Tl2HgSe2 (Pbam); PBEsol; CBM effective mass 0.28 m₀